Computed values

rev-vdW-DF2 run on CH3O adsorbed on Si-terminated NbSi2(10-12) with 15.6 × 10¹⁴ atoms/cm² of predeposited Si, 1.53 nm² cell (remark: the surface itself rearranges; the layer rearranges into a lower form than its reference; an adsorbed state may be short-lived; the layer has a lower arrangement that the search missed; the layer is metastable) finished: nearest-neighbour O_ads–Si_surf distance = 1.66 Å, adsorbate C–H bond length = 1.10 Å, adsorbate C–O bond length = 1.43 Å
r²SCAN+rVV10 run on atomic N adsorbed on fluorinated α-Al2O3(0001), with 5.1 terminal F and 5.1 bridging F per nm², coverage 0.73 per nm² (remark: not checked against measurements; a bond of the surface opens) finished: electronic adsorption energy ΔE_ads, exothermic negative = -0.15 eV, adsorption energy referenced to half a gas-phase N2 molecule = 4.64 eV
HSE06-D3(BJ) on r²SCAN+rVV10 geometries run on bilayer of GaSe-type GaInS2 (S-In-Ga-S from the bottom) on PtSe2 in AbC BaaB stacking, sites lettered from the bottom, anions in capitals, strained to a common lattice (remark: not checked against measurements) finished: electrostatic potential of the top vacuum region relative to the bottom one = 449.8 mV
a mean-field microkinetic model on RPBE//rev-vdW-DF2 (worse than guessing on published processes) run on thermal ALD of TiSi2 on Si/Ti-terminated C54-TiSi2(131) (axes a < b < c) from Ti(CH3)2Cp2, then SiH3Cl, doses: 10 Pa for 2 s then 100 Pa for 10 s, with 5 s purges (remark: this model missed its lab check; the model has no sink for the precursor's carbon, so any that stays limits growth; saturation is unsure, as dense layers rebuild the surface; no growth of TiSi2, with solid SiC favoured; that may be false, as this functional puts deposition too far uphill) finished: net growth per cycle of silicon at a deposition temperature of 100 °C = 0.00 atoms/nm², net growth per cycle of titanium at a deposition temperature of 100 °C = 0.00 atoms/nm², net growth per cycle of silicon at a deposition temperature of 200 °C = 0.00 atoms/nm², net growth per cycle of titanium at a deposition temperature of 200 °C = 0.00 atoms/nm², net growth per cycle of silicon at a deposition temperature of 300 °C = 0.00 atoms/nm², net growth per cycle of titanium at a deposition temperature of 300 °C = 0.00 atoms/nm²
rev-vdW-DF2 run on CHCCHCHC adsorbate on Ni2Al3(10-11), Al-terminated finished: Bader net charge Q_ads = -4.60 e, ΔΦ upon adsorption (1 adsorbate per 1.21 nm²) = 0.03 eV, upper end of the adsorbate's harmonic vibrational spectrum = 3008 1/cm
HSE06 run on Ga vacancy near the interface of a HfO2 layer on a GaN(0001) substrate, 1.6 Å into the GaN from interface 2, the N face, (000-1), of GaN against HfO2, at a site bonded to 4 N (remark: one site in one model; a metastable level; the defect moves or rebonds away from this site; includes a wider rearrangement of the stack; not converged with the cell's size; this method missed its lab check) finished: (+4/+3) charge transition level above the VBM of GaN = 1.28 eV, depth of the (+4/+3) level below the GaN conduction band minimum = 1.93 eV, thermodynamic charge-state transition energy (+4/+3) measured from the valence band top of amorphous HfO2 = 1.95 eV, trap level (+4/+3) below E_C of a-HfO2 = 3.61 eV
binary-encounter-Bethe (BEB) theory on G0W0 levels//ωB97X-D3(BJ) run on gaseous PbOF2, name: difluorooxolead (remark: not checked against measurements; too low, as an outer core shell is left out) finished: peak position of the electron-impact ionization cross section = 96 eV
r²SCAN run on amorphous InGaZnO_x (In/Ga/Zn molar ratio 3/2/1), O atom (bonded to 1 In and 2 Ga; 3.45 Å from the defect) at interstitial H (charge +1; as a hydroxyl; nearest metals Ga at 2.5 Å, In at 2.6 Å, In at 2.8 Å, In at 3.1 Å and In at 3.3 Å) (remark: not checked against measurements; a learned potential made the glass; without the cell's charged background, about 0.2 eV higher per unit of positive charge; with the core hole its sign may differ) finished: initial-state O 1s core-level shift (CLS) from the mean O binding energy in the defect-free film = 0.44 eV, initial-state O 1s core-level shift (CLS) from the same atom's binding energy in the pristine structure = 0.35 eV